Ta at the Σ13 (31-40)[0001] symmetric tilt grain boundary in hcp Ru, one solute atom per 0.83 nm²; RPBE (remark: the same calculation in r2SCAN missed its lab check); E_seg at the most favorable segregation site, relative to a substitutional site in bulk Ru (negative if bound): -0.85 eV
4H-SiC in P63mc, C on Si's site next to O on C's site, 4H polytype, charge +2, on the Si site with 4 C at 1.88 to 1.89 Å and the C site with 4 Si at 1.88 to 1.90 Å, atom: Si with 1 O at 1.84 Å and 3 C at 1.84 to 1.86 Å, 1.8 Å from the defect; r²SCAN ΔSCF (remark: such values missed their lab check; the frozen core may make Si's shifts 10 to 20% too large); ΔEB(Si 2p) relative to the same site in the perfect lattice: 1.70 eV; ΔEB(Si 2p) relative to the perfect-crystal Si site average: 1.68 eV; initial-state term of ΔEB(Si 2p) (defective minus perfect crystal, same site): 1.58 eV; core-hole screening component of the silicon 2p XPS chemical shift vs. the same crystallographic site in the defect-free crystal: 0.12 eV
amorphous SiO₂ after drying, with 1.4 free OH/nm² and exposed, strained Si centers, C atom (in C4H8O; bonded to 2 H and 2 C; one of 2 alike) of reacted butanal (inserted into a surface Si-O bond), coverage 0.69 per nm²; HSE06 ΔSCF on r²SCAN+rVV10 geometries (remark: not checked against measurements; one small patch, and a learned potential made the glass; the surface is metastable, as it has a lower form; other products may be lower); core-level C 1s binding-energy shift (relative to C bonded to 2 H and 2 C in gaseous butanal, 1.52 and 1.52 Å from its heavy neighbours): -0.57 eV
(110) surface of molybdenum, initially bare, with 3.6 chlorine atoms added per square nanometer, recoil ejection of Cl from the surface, kick along the outward normal to the Cl atom, which has 3 Cl-Mo bonds to the surface and is outermost, 0.84 nm² cell at 0 K, one trajectory after a recoil of 4.735 eV; r²SCAN molecular dynamics; displacement of Cl along the outward surface normal after 10.29 fs: 0.51 Å; displacement of Cl along the outward surface normal after 22.45 fs: 1.04 Å; displacement of Cl along the outward surface normal after 36.83 fs: 1.57 Å; displacement of Cl along the outward surface normal after 51.08 fs: 2.02 Å; displacement of Cl along the outward surface normal after 71.48 fs: 2.55 Å; displacement of Cl along the outward surface normal after 95.55 fs: 3.08 Å